O2PbTi (Cmcm, No. 63) was studied in r2SCAN+U+rVV10, where its density equals 7.25 g/cm³, its energy above competing phases equals 62 meV/atom and its states at Fermi level equals 0.19 per eV per atom.
Within r²SCAN, Ti2RuSi (P31m) is found to have a density of 6.33 g/cm³, an energy above competing phases of 29 meV/atom, a cohesive energy of 5.91 eV/atom and a states at Fermi level of 0.33 per eV per atom.
O4TcTi (C2/m, No. 12) was studied in r²SCAN, where its density equals 5.45 g/cm³, its energy above competing phases equals 10 meV/atom and its cohesive energy equals 6.20 eV/atom.
Within r²SCAN, BFe3Nb3 (Fd-3m, No. 227) is found to have a density of 7.75 g/cm³, an energy above competing phases of 116 meV/atom, a cohesive energy of 5.80 eV/atom and a states at Fermi level of 0.76 per eV per atom.
Within r²SCAN, Li3SbTe4Ti3 (R3m, No. 160) is found to have a density of 5.12 g/cm³, an energy above competing phases of 99 meV/atom, a cohesive energy of 3.61 eV/atom and a states at Fermi level of 0.32 per eV per atom.
Within r²SCAN, Al2Fe2H12Na (P-4m2, No. 115) is found to have a density of 2.20 g/cm³, an energy above competing phases of 245 meV/atom, a cohesive energy of 2.58 eV/atom and a states at Fermi level of 0.10 per eV per atom.
BC7Rb (P-6m2, No. 187) was studied in r2SCAN+rVV10, where its density equals 2.43 g/cm³, its energy above competing phases equals -53 meV/atom and its cohesive energy equals 6.91 eV/atom.
Ba2CaMnSe4 (Pnma, No. 62) was studied in r²SCAN, where its density equals 4.78 g/cm³, its energy above competing phases equals 49 meV/atom and its cohesive energy equals 4.42 eV/atom.
KCo3Ru4O12 (P-1) (no spin) was studied in r²SCAN, where its density equals 6.31 g/cm³, its cohesive energy equals 4.81 eV/atom and its states at Fermi level equals 0.631 per eV per atom.
Br6GaHo (P2_1/c, No. 14) was studied in r2SCAN+rVV10, where its density equals 4.42 g/cm³ and its energy above competing phases equals 20 meV/atom.
Experimentally, CoKO2 (tetragonal, P4/nmm) has a density of 3.65 g/cm³ (powder, directly measured, not X-ray density). Within r²SCAN, CoKO2 (P1, No. 1) is found to have a density of 3.20 g/cm³, an energy above competing phases of 111 meV/atom and a cohesive energy of 4.18 eV/atom.
MgSeO3 (Pnma) was studied in r2SCAN+rVV10, where its density equals 4.48 g/cm³ and its cohesive energy equals 4.43 eV/atom.
Within r2SCAN+U, O6TiVZr (Pna2_1, No. 33) is found to have a density of 5.04 g/cm³ and an energy above competing phases of 10 meV/atom.
As measured, S (S7) has a density of 2.09 g/cm³. S (P2_1/c, No. 14) was studied in r2SCAN+D4, where its density equals 2.14 g/cm³.
In experiments on FeSe (P4/nmm), the density is 6.78 g/cm³ and the cohesive energy is 707 kJ/mol, or 3.66 eV per atom (heats of formation). FeSe (P2/c) was studied in r2SCAN+rVV10, where its density equals 5.24 g/cm³, its cohesive energy equals 4.16 eV/atom and its states at Fermi level equals 0.111 per eV per atom.
Within r²SCAN, Cu2Hg2Se5Sn (C2, No. 5) is found to have a density of 6.76 g/cm³, an energy above competing phases of 6 meV/atom, a cohesive energy of 2.77 eV/atom and a states at Fermi level of 0.01 per eV per atom.